Compound  Space group  Method  Remark  Result  measured
SrTiO₃  Imma  GW (G₀W₀@HSE06)  -  onset of strong absorption (10 per μm) 4.222 eV; reflectance at 589 nm 15.12 %; refractive index at 589 nm 2.273; extinction coefficient at 589 nm 0.000; refractive index at 193 nm 1.933; extinction coefficient at 193 nm 1.547  SrTiO3 (Pm-3m): refractive index 2.49 (average index, visible)
SrRuO3  Imma  MACE-MPA-0 (machine-learned potential)  -  energy of formation -1.9 eV per atom  -
UOsGa₅  P4/mmm  LDA  -  density of states within about 0.4 eV of the Fermi level 0.831 states/eV per atom; largest spin moment on one atom 1.208 μB  -
ordered Cs₀.₅Rb₀.₅BrI₂  R3̄m  PBEsol  -  elastic Debye temperature 87.46 K  -
MgSn₂Sb₂  Cmc2₁  r2SCAN-L  doubtful: it includes the strain energy of another functional's geometry  energy of formation 0.0 eV per atom  -
ScAl₃C₃  P6₃/mmc  evGW0@r2SCAN  -  computed band gap 0.9 eV  -
Fe₂Pt₃Pd₇  C2/m  PBEsol  -  volume 14 Å³ per atom  -
Al₃BiTe₂  I4/mmm  MACE-MPA-0 (machine-learned potential)  -  energy of formation -0.1 eV per atom  -